Computed values

When cubic ScPb2TaO6 in Fm-3m is calculated with GGA-PBE, the calculated band gap is 2.63 eV. When ScYO3 in R3c, rhombohedral (lattice parameters set to ScBiO3 values) is calculated with HSEsol, the calculated smallest direct gap is 5.661 eV. We ran GGA-PBE on BaAlGe in P-6m2, hexagonal (under biaxial strain of +2.25% in the (0001) plane, other dimensions fixed) and found that its lowest optical phonon at the zone centre (negative if imaginary) is 49.05 cm⁻¹. When VMoSe3S in P3m1, trigonal (under 2 GPa) is calculated with DFT-LDA, the density of states at the Fermi level is 0.605 states/eV per atom, the spin polarisation near the Fermi level is -11.93 % and the largest spin moment on one atom is 0.198 μB. We ran DFT-LDA on a two-dimensional crystal of NbWReS6 and found that its ionization potential is 5.97 eV. We ran r2SCAN meta-GGA on MnHg in P4/mmm, tetragonal (lattice parameters set to PdHg values) and found that its bulk modulus is 102 GPa. When SrCoOSe in Cmcm, orthorhombic is calculated with GGA-PBEsol, the density of states within about 0.2 eV of the Fermi level is 0.650 states/eV per atom, the spin polarisation near the Fermi level is -38.54 % and the largest spin moment on one atom is 2.044 μB. When ScBi2AlO6 in R3 (+2% biaxial strain in the (0001) plane) is calculated with GGA-PBEsol, the volume is 12.5 Å³ per atom. We ran PBE+U on Cs5Ni2FeO6 in I-42d and found that its volume is 22.6 Å³ per atom. We ran EAM (force field) on AlPb in R-3m, rhombohedral and found that its volume is 24.8 Å³ per atom. When MgLaYO4 in I4mm, tetragonal is calculated with HSE06 hybrid DFT, the calculated smallest direct gap is 4.338 eV. We ran GGA-PBE on ZrVSiGe in Pmm2, orthorhombic and found that its energy of formation is -0.37 eV per atom. We ran GGA-PBEsol on Ru5GeSi2 in P2/m, monoclinic ((100) in-plane biaxial strain of -1%) (remark: doubtful: the average over energy may be far from the value at the Fermi level itself, and can even change the other way) and found that its density of states within about 0.4 eV of the Fermi level is 0.757 states/eV per atom. We ran Stillinger-Weber (force field) on Cd3SSeTe in P3m1, trigonal (under biaxial strain of +3% in the (0001) plane, other dimensions fixed) and found that its energy relative to the unstrained cell is 18.37 meV/atom and its mean in-plane stress, positive in tension is 3.300 GPa. When K2Sn2O3 in I213, cubic ((111) in-plane biaxial strain of +1.6%) is calculated with GGA-PBEsol (remark: doubtful), the mean electron mass is 0.71 electron masses. We ran GW (G0W0@PBE) on Sn2GeSiO8 in Pm, monoclinic ((001) in-plane biaxial strain of +1.5%) and found that its calculated smallest direct gap is 3.089 eV. When PbSi4Ge5 in Cm, monoclinic is calculated with PET-OMat-S (machine-learned potential), the shear modulus (Hill average) is 39.10 GPa and the Young's modulus (Hill average) is 96.63 GPa. We ran PET-OMAD-S (machine-learned potential) on BAlSb2 in R3m, rhombohedral and found that its energy of formation is 0.31 eV per atom. We ran GGA-PBE on Ti6AlSiC4 in P-6m2, hexagonal ([11-20] axis strained uniaxially by -2%) and found that its density of states within about 0.4 eV of the Fermi level is 0.326 states/eV per atom, its energy relative to the unstrained cell is 5.324 meV/atom and its uniaxial stress, positive in tension is -6.774 GPa. We ran GGA-PBE on Zn2SSe in P3m1, trigonal ([0001] axis strained uniaxially by -0.75%) and found that its energy relative to the unstrained cell is 0.545 meV/atom and its uniaxial stress, positive in tension is -0.832 GPa. We ran GGA-PBE on LiLaBi2 in P4/nmm, tetragonal ([110] axis strained uniaxially by +0.75%) and found that its calculated band gap is 0.00 eV. We ran r2SCAN meta-GGA on NiMo2 in P-3m1 and found that its density of states within about 0.2 eV of the Fermi level is 1.068 states/eV per atom. When CdSn3S4 in P4mm, tetragonal (under 4 GPa) is calculated with rev-vdW-DF2, the density is 5.872 g/cm³, the mean distance to the nearest neighbour is 2.725 Å, the shortest distance from Cd to its first shell of neighbours is 2.756 Å, the longest distance from Cd to its first shell of neighbours is 2.756 Å and the change in volume is -14.85 %. When HgMg2SeTe2 in P3m1, trigonal ((0001) in-plane biaxial strain of +2.4%) is calculated with PBE+D3(BJ), the volume is 32.4 Å³ per atom. When HfWO5 in Pmn21, orthorhombic is calculated with r2SCAN meta-GGA, the mean electron mass is 0.69 electron masses. We ran PET-OMat-S (machine-learned potential) on Y2InAlN4 in P3m1, trigonal and found that its lowest optical phonon at the zone centre (negative if imaginary) is 56.12 cm⁻¹. When Ge3N4 in I-43d, cubic ((110) in-plane biaxial strain of -1.5%) is calculated with MACE-MPA-0 (machine-learned potential), the energy relative to the unstrained cell is 6.090 meV/atom and the mean in-plane stress, positive in tension is -5.609 GPa. When a two-dimensional crystal of BN (uniaxial strain of -2.4% parallel to the shortest primitive vector) is calculated with GGA-PBE, the lowest optical phonon at the zone centre (negative if imaginary) is 799.4 cm⁻¹. We ran r2SCAN meta-GGA on Nb3WO8 in P2/m, monoclinic and found that its energy of formation is -2.59 eV per atom. We ran GGA-PBEsol on Ga2AlPAs2 in Pm, monoclinic ((001) in-plane biaxial strain of -1%) and found that its calculated band gap is 1.02 eV. When Ba2OTe in P3m1, trigonal is calculated with GGA-PBE, the lattice constant a is 4.707 Å, the lattice constant c is 8.427 Å, the density is 4.295 g/cm³ and the mean distance to the nearest neighbour is 2.794 Å. When Sn4S5Se3 in Pm, monoclinic (54% unlike-species pairs, Pm ordering) is calculated with MACE-MPA-0+D3(BJ) (machine-learned potential), the energy of formation is -0.50 eV per atom.